Simulation summary

Q: What does GGA-PBEsol give for ordered Nb₃Se₀.₂₅S₀.₇₅ (Fm3̄)?
A: The density of states within about 0.4 eV of the Fermi level is 0.556 states/eV per atom.

Q: What does r²SCAN give for P on the Al site (P_Al) in TiSi2-type RuAl₂ (1 in every 32 substituted)?
A: The lattice constant a is 4.698 Å, the lattice constant b is 7.980 Å, the lattice constant c is 8.784 Å, the mean distance from the doped site to its 10 nearest neighbours is 2.607 Å and the change in volume per atom is -0.174 %.

Task: estimate the vdW-DF-C09 result for neutral interstitial C (Cᵢ) in Pt-Au compound PtAu₃ (Pmm2) (32-atom host supercell).
Answer: density of states within about 0.4 eV of the Fermi level 0.399 states/eV per atom

Task: estimate the GGA-PBEsol result for CdInPS(112̄0) (R3m) (6.2 Å thick).
Answer: surface energy 0.60 J/m²

Q: What does HISS give for a neutral Sc vacancy (next to 1 As, 2 Bi and 3 Se) in Sc4BiAsSe2 (P2/m) (32-atom cell)?
A: The density of states within about 0.4 eV of the Fermi level is 0.292 states/eV per atom.

Task: estimate the PET-OMat-S (machine-learned potential) result for Ti12Hf3In (Imm2).
Answer: bulk modulus 98 GPa

Task: estimate the r²SCAN result for scandium sulfide (Sc₂S₃) (R3̄c).
Answer: formation energy -2.20 eV per atom
When Sc2S3 (Fddd) is measured, the formation enthalpy is -1171.5 kJ/mol (298 K).

Q: What does mBEEF give for the (010) surface of MgBe2Te3 (Cc) (6.3 Å film)?
A: The ionization potential is 5.74 eV.